DFT results

DFT-PBEsol gives Fe6PtAu (P4/mmm) a DOS within ~0.2 eV of E_F of 0.996 states/eV per atom, a spin polarization near the Fermi level of -59.63 % and a largest local magnetic moment (spin contribution) of 2.659 μB. DFT-PBEsol predicts that ordered Sn0.75Si0.25 (P3m1, no. 156) has a volume of 30.7 Å^3/atom.